Within DFT (r2SCAN), the (11-20) surface of Al4B6O15 (R3) (ending in B over O, from the bulk band edges) is found to have a conduction band minimum below the vacuum level of 2.3 eV.
The (001) surface of cesium diuranate (C2/m, monoclinic) (top layer Cs, then O, from the bulk band edges) was studied in DFT (r2SCAN), where its conduction band minimum below the vacuum level equals 2.2 eV.
Within hybrid DFT (HSE06), the (111) surface of TiV2O4 (Fd-3m, cubic) (top layer a half-occupied layer of V, then 4 O, from the bulk band edges) is found to have a conduction band minimum below the vacuum level of 1.3 eV.
Within hybrid DFT (HSE06), the (101) surface of C6H15NO8 (P2_1, monoclinic) (top layer H (out of 3 H), then HO, H, O, 2 H (out of 3 H) and N, from the bulk band edges) is found to have a conduction band minimum below the vacuum level of 1.5 eV.
The (100) surface of parawollastonite (CaSiO3) (P21/c) (ending in O over Si, 2 O and O, from the bulk band edges) was studied in DFT (r2SCAN), where its conduction band minimum below the vacuum level equals 2.7 eV.
Within DFT (r2SCAN), the (111) surface of iron trialuminide (P4_2/mnm, tetragonal) (top layer a half-occupied layer of Al, then Al, from the bulk band edges) is found to have a conduction band minimum below the vacuum level of 4.2 eV.
The (110) surface of Cu2AlBSe4 (I-4) (ending in CuBSe2 over Se, from the bulk band edges) was studied in hybrid DFT (HSE06), where its conduction band minimum below the vacuum level equals 3.2 eV.
The (101) surface of calcium molybdate (I4_1/amd, tetragonal) (top layer O, then Mo, O and 2 O, from the bulk band edges) was studied in hybrid DFT (HSE06), where its conduction band minimum below the vacuum level equals 5.1 eV.
The (101) surface of Ba3InP3 (Pnma, orthorhombic) (top layer Ba (out of Ba2P), then BaP (out of Ba2P) and P, from the bulk band edges) was studied in r²SCAN+rVV10, where its conduction band minimum below the vacuum level equals 1.6 eV.
Within hybrid DFT (HSE06), the (0001) surface of CaMg2As2 (P-3m1, trigonal) (top layer Mg, then As, from the bulk band edges) is found to have a conduction band minimum below the vacuum level of 2.0 eV.
Within hybrid DFT (HSE06), the (10-10) surface of SrMnF6 (R-3m) (ending in F over 2 F and SrMn, from the bulk band edges) is found to have a conduction band minimum below the vacuum level of 5.8 eV.
Within DFT (r2SCAN), the (100) surface of RuSi2 (Cmce, orthorhombic) (top layer Ru, then 4 Si, from the bulk band edges) is found to have a conduction band minimum below the vacuum level of 3.5 eV.
Within r²SCAN+rVV10, the (001) surface of C16H26Cu2N4O12 (P-1, triclinic) (top layer H (out of H2O), then CN and CH3, from the bulk band edges) is found to have a conduction band minimum below the vacuum level of 4.3 eV.
The (001) surface of Ti3Sn5S12 (Pm, monoclinic) (top layer S, then Sn and S, from the bulk band edges) was studied in hybrid DFT (HSE06), where its conduction band minimum below the vacuum level equals 4.8 eV.
The (10-14) surface of MgCdSeS (R3m) (ending in Mg over S, from the bulk band edges) was studied in r²SCAN+rVV10, where its conduction band minimum below the vacuum level equals 3.6 eV.
Within DFT (r2SCAN), the (101) surface of SrZnPF (P4/nmm, tetragonal) (top layer Sr, then ZnF, from the bulk band edges) is found to have a conduction band minimum below the vacuum level of 1.5 eV.